First-principles data

* trigonal Al<sub>6</sub>Te<sub>2</sub>Se<sub>3</sub>S (P3m1), (0001) biaxial strain, ε = +1%: HSEsol calculated bandgap energy 1.7 eV
* Mo2TiSi2C5 (P3m1): HSE06 calculated bandgap energy 0.0 eV
* trigonal PbZn<sub>5</sub>S<sub>4</sub>Se<sub>2</sub> (P3m1): PBE0 calculated bandgap energy 1.3 eV
* monoclinic CoGe<sub>2</sub> (C2/m): r2SCAN calculated bandgap energy 0.0 eV [experiment: CoGe2 (phase not stated): band gap = 0 eV (metallic, no gap)]
* tetragonal Ba<sub>2</sub>SnPbO<sub>6</sub> (P4/mmm): r2SCAN+rVV10 calculated bandgap energy 0.0 eV
* trigonal NbNi<sub>2</sub>Rh<sub>3</sub>Al<sub>2</sub> (P3m1): vdW-DF-cx calculated bandgap energy 0.0 eV
* RuAgF6 (R-3): PBEsol+SOC calculated bandgap energy 0.8 eV
* ordered In<sub>0.75</sub>Ga<sub>0.25</sub>Te, two-dimensional crystal, uniaxial Δa/a<sub>0</sub> = -0.75%, with a the shortest lattice vector: HSE06@PBE calculated bandgap energy 2.0 eV
* BaZnPb6 (P4/mmm): LDA calculated bandgap energy 0.0 eV
* Mo2ReS8W, free-standing 2D crystal, -2% uniaxial strain along a shortest lattice vector: GFN1-xTB (tight binding) calculated bandgap energy 0.0 eV
* trigonal Sc<sub>2</sub>H<sub>2</sub>FBr<sub>3</sub> (P3m1), +6.75% [11-20]/[0001] shear strain: M06-SX calculated bandgap energy 4.4 eV
* Xe (P63/mmc), at 8 GPa: B3PW91 calculated bandgap energy 7.8 eV [experiment: Xe (solid): band gap = 9.3 eV (solid, at zero pressure)]
* monoclinic ordered Sn<sub>0.5</sub>Si<sub>1.5</sub>GeC (Cm), at 1.5 GPa: LDA calculated bandgap energy 0.0 eV
* BaCaBiBr (R-3m), -1.5% uniaxial strain along [1-100]: HSE06 calculated bandgap energy 2.4 eV
* monoclinic AgHSe (Cc): B3PW91 calculated bandgap energy 1.9 eV
* SiSb4Te7 (P-3m1), +2.4% biaxial strain in the (0001) plane: HSE12s calculated bandgap energy 0.4 eV
* rhombohedral MoAlO<sub>2</sub> (R-3m), at 12 GPa: HSE06 calculated bandgap energy 0.0 eV
* monoclinic Si<sub>2</sub>H<sub>6</sub>Zn (P2<sub>1</sub>/c): HSE06+D3 calculated bandgap energy 3.5 eV
* triclinic C<sub>2</sub>H<sub>7</sub>N<sub>3</sub>O<sub>2</sub> (P-1), (010) biaxial strain, ε = +2.4%: PBEsol+D3(BJ) calculated bandgap energy 3.8 eV
* tetragonal Ru<sub>2</sub>NiAl<sub>2</sub> (I4mm), under uniaxial strain of -1.2% in the [001] direction: r2SCAN calculated bandgap energy 0.0 eV
* Hf2NbVO8F2 (Cm), at 4 GPa: r2SCANh calculated bandgap energy 4.3 eV
* monoclinic BaKBiTe<sub>3</sub> (P2<sub>1</sub>/m): vdW-DF2 calculated bandgap energy 1.3 eV
* cubic ordered Ag<sub>2</sub>Zn<sub>0.5</sub>Cd<sub>0.5</sub>O<sub>4</sub> (F-43m): HSE06 (remark: doubtful: the cells may be in different spin or electronic states, so their differences needn't come from the stated change) calculated bandgap energy 0.0 eV
* rhombohedral C<sub>6</sub>H<sub>12</sub>N<sub>3</sub>OP (R3m), at 4 GPa: rVV10 calculated bandgap energy 3.9 eV
* monoclinic Pb<sub>2</sub>YNbO<sub>6</sub> (C2/m), +2.4% equibiaxial strain in (001), other strain components zero: TPSSh calculated bandgap energy 3.1 eV
* monoclinic CrTi<sub>2</sub>HfC<sub>2</sub>N<sub>2</sub> (Cm), Cm ordered phase, 54% dissimilar pairs: PBEsol calculated bandgap energy 0.0 eV
* monoclinic Au<sub>8</sub>Zn<sub>2</sub>In (C2/m): HSE06 calculated bandgap energy 0.0 eV
* ZrTi2V6 (C2/m), at 15 GPa: PBEsol calculated bandgap energy 0.0 eV
* beta-Si<sub>3</sub>N<sub>4</sub> (P6<sub>3</sub>/m), under uniaxial strain of -0.8% in the [0001] direction: r2SCAN+rVV10 calculated bandgap energy 5.1 eV [experiment: unstrained Si3N4 (amorphous): band gap = 5.0 eV (stoichiometric)]
* K3Na2Br5 (I4/mmm), on the lattice of K3In2Br5: HSEsol calculated bandgap energy 4.9 eV
* orthorhombic Nb<sub>3</sub>FeCu (Fmmm), (001) biaxial strain, ε = -2.25%: SCAN+rVV10 calculated bandgap energy 0.0 eV
* Nb2Pt3S4Se6 (P3m1), on the lattice of V2Pt3S4Se6: HSE06+D3(BJ) calculated bandgap energy 0.0 eV